PBE+D3(BJ) run on Mo3WS8 (Imm2), (010) plane strained biaxially by -1.5% finished: volume = 16.9 Å³ per atom
PET-MAD-S 1.6 (machine-learned potential) run on SiGe7 (Amm2), under uniaxial strain of +2% in the [010] direction finished: volume = 22.8 Å³ per atom